Simulation summary

Calculations on Rh2InSn3 (Fmm2) with DFT (r2SCAN) (remark: doubtful) yield a mixing energy relative to RhSn2 and RhIn2 in the I4/mcm structure of -3.663 meV per atom. With hybrid DFT (HSE06), we obtain for Rh2In3Sn (Fmm2) (remark: doubtful) a mixing energy relative to RhSn2 and RhIn2 in the I4/mcm structure of 2.657 meV per atom.